DFT results

compound & space group & case & method & remark & γ_surf [J m⁻²] \\
\hline
TmNiSb & F-43m & (110) surface, 6.6 Å film & PET-OMat-S (machine-learned potential) & - & 1.26 \\
GaIrZr4 & I422, No. 97 & (100) facet, 9.9 Å film & r²SCAN+SOC & - & 2.06 \\
MgBa2AsSb & Cmc2_1, No. 36 & (100) facet, 7.1 Å film & GGA-PBEsol & - & 0.79 \\
Nb2CuSi2 & Immm & (100) surface, 3.7 Å film & WC & doubtful: it includes the strain energy of another functional's geometry & 2.60 \\
GaFe2Mn & Immm, No. 71 & (010) facet, 10.0 Å film & r²SCAN & - & 1.80 \\
CuBaSF & P4/nmm, No. 129 & (100) facet, 4.0 Å film & r²SCAN+D4+SOC & doubtful: it includes the strain energy of another functional's geometry & 0.72 \\
Al2Ti2Hf & P4/mbm, No. 127 & (100) facet, 3.7 Å film & r²SCAN+SOC & doubtful: it includes the strain energy of another functional's geometry & 2.13 \\
Ni2PdPtFe6 & P4mm, No. 99 & (110) facet, 5.6 Å film & r²SCAN & - & 2.22 \\